DFT results

crystal & space group & case & theory & AMSET input longitudinal modulus [GPa] \\
\hline
MgCdSe4 & P21/c & temperature: 600, bands: hse06, carriers: holes, doping: 19 & strained cells' stresses (r2SCAN+rVV10) & 97 \\
BiInTe & No. 62 & temperature: 600, bands: hse06, carriers: electrons, doping: 19 & strained cells' stresses (r2SCAN+rVV10) & 34 \\
SrThN2 & R-3m & temperature: 600, bands: hse06, carriers: holes, doping: 19 & strained cells' stresses (r2SCAN) & 220 \\
In$_2$GaAlSiTe$_4$ & No. 1 & temperature: 600, bands: hse06, carriers: holes, doping: 19 & strained cells' stresses (r2SCAN+rVV10) & 64 \\